Simulation summary

We ran derived from HSE06, and from the study of doping limits (r²SCAN+rVV10, against HSE06's band edges) on Cu2BeGeTe4 (I-4, No. 82) and found that its span between the two doping limits is 0.64 eV. When MgGa2Te4 (I-4) is calculated with derived from HSE06, and from the study of doping limits (r²SCAN+rVV10, against HSE06's band edges), the span between the two doping limits is 0.81 eV. When Mg5Te4Se (I-4) is calculated with derived from HSE06, and from the study of doping limits (r²SCAN+rVV10, against HSE06's band edges), the span between the two doping limits is 3.07 eV. When Hg2CdS3 (Cc, No. 9) is calculated with derived from HSE06, and from the study of doping limits (r²SCAN+rVV10, against HSE06's band edges), the span between the two doping limits is 1.50 eV. When LiAgGa2S4 (Pc, No. 7) is calculated with derived from HSE06, and from the study of doping limits (r²SCAN, against HSE06's band edges), the span between the two doping limits is 1.81 eV. We ran derived from HSE06, and from the study of doping limits (r²SCAN, against HSE06's band edges) on SrLa2Se4 (I-42d, No. 122) and found that its span between the two doping limits is 1.41 eV. We ran derived from HSE06, and from the study of doping limits (r²SCAN, against HSE06's band edges) on Sc2TeS2 (Immm, No. 71) and found that its span between the two doping limits is 1.45 eV. We ran derived from HSE06, and from the study of doping limits (r²SCAN+rVV10, against HSE06's band edges) on MgAl2GeN4 (Pmn21, No. 31) and found that its span between the two doping limits is 1.20 eV. We ran derived from HSE06, and from the study of doping limits (r²SCAN+rVV10, against HSE06's band edges) on chalcopyrite CuBSe2 (I-42d) and found that its span between the two doping limits is 1.58 eV. We ran derived from HSE06, and from the study of doping limits (r²SCAN, against HSE06's band edges) on SrSi7P10 (P1, No. 1) and found that its span between the two doping limits is 1.51 eV. When TlGaTe2 (thallium gallium ditelluride) (I4/mcm, No. 140) is calculated with derived from HSE06, and from the study of doping limits (r²SCAN+rVV10, against HSE06's band edges), the span between the two doping limits is 1.55 eV. We ran derived from HSE06, and from the study of doping limits (r²SCAN+rVV10, against HSE06's band edges) on NaMgAs (P4/nmm, No. 129) and found that its span between the two doping limits is 2.27 eV. When Ge3TeSe2 (C2/m) is calculated with derived from HSE06, and from the study of doping limits (r²SCAN+rVV10, against HSE06's band edges), the span between the two doping limits is 1.31 eV. We ran derived from HSE06, and from the study of doping limits (r²SCAN+rVV10, against HSE06's band edges) on Ag2ZnSnTeS3 (Cm, No. 8) and found that its span between the two doping limits is 0.85 eV. When Al4C2SeS (P21, No. 4) is calculated with derived from HSE06, and from the study of doping limits (r²SCAN, against HSE06's band edges), the span between the two doping limits is 2.21 eV. When AgCd2AlO4 (I-42m) is calculated with derived from HSE06, and from the study of doping limits (r²SCAN, against HSE06's band edges), the span between the two doping limits is 0.50 eV. When AgMg2AlTe4 (I-42m, No. 121) is calculated with derived from HSE06, and from the study of doping limits (r²SCAN, against HSE06's band edges), the span between the two doping limits is 1.17 eV. We ran derived from HSE06, and from the study of doping limits (r²SCAN, against HSE06's band edges) on ZnGaON (Pca21, No. 29) and found that its span between the two doping limits is 1.22 eV. We ran derived from HSE06, and from the study of doping limits (r²SCAN, against HSE06's band edges) on CdZn3O4 (P3m1, No. 156) and found that its span between the two doping limits is 3.13 eV. When MgZn2Te3 (Imm2, No. 44) is calculated with derived from HSE06, and from the study of doping limits (r²SCAN, against HSE06's band edges), the span between the two doping limits is 2.36 eV. We ran derived from HSE06, and from the study of doping limits (r²SCAN, against HSE06's band edges) on orthorhombic Ca2Si (Pnma) and found that its span between the two doping limits is 1.74 eV. We ran derived from HSE06, and from the study of doping limits (r²SCAN, against HSE06's band edges) on PtSO4 (C2/c) and found that its span between the two doping limits is 2.59 eV. When Ca3MoO6 (R-3, No. 148) is calculated with derived from HSE06, and from the study of doping limits (r²SCAN, against HSE06's band edges), the span between the two doping limits is 2.99 eV. When Ca2LaTaO6 (P21, No. 4) is calculated with derived from HSE06, and from the study of doping limits (r²SCAN, against HSE06's band edges), the span between the two doping limits is 2.59 eV. We ran derived from HSE06, and from the study of doping limits (r²SCAN, against HSE06's band edges) on Zn2SnSiAs4 (I-4) and found that its span between the two doping limits is 1.37 eV. We ran derived from HSE06, and from the study of doping limits (r²SCAN, against HSE06's band edges) on CdIn2GeN4 (Pmn21, No. 31) and found that its span between the two doping limits is 0.87 eV. We ran derived from HSE06, and from the study of doping limits (r²SCAN+rVV10, against HSE06's band edges) on Cu2GeSeS2 (Imm2) and found that its span between the two doping limits is 1.33 eV. We ran derived from HSE06, and from the study of doping limits (r²SCAN, against HSE06's band edges) on Cd2SnGeP4 (I-4, No. 82) and found that its span between the two doping limits is 1.41 eV. When YTiSbO6 (P312, No. 149) is calculated with derived from HSE06, and from the study of doping limits (r²SCAN, against HSE06's band edges), the span between the two doping limits is 0.57 eV. When Ca4Sb2Te (I-42d, No. 122) is calculated with derived from HSE06, and from the study of doping limits (r²SCAN+rVV10, against HSE06's band edges), the span between the two doping limits is 0.99 eV. We ran derived from HSE06, and from the study of doping limits (r²SCAN+rVV10, against HSE06's band edges) on Cu2ZnGeTe2S2 (C2, No. 5) and found that its span between the two doping limits is 0.45 eV. We ran derived from HSE06, and from the study of doping limits (r²SCAN, against HSE06's band edges) on Zn3BeS4 (I-42m, No. 121) and found that its span between the two doping limits is 3.49 eV.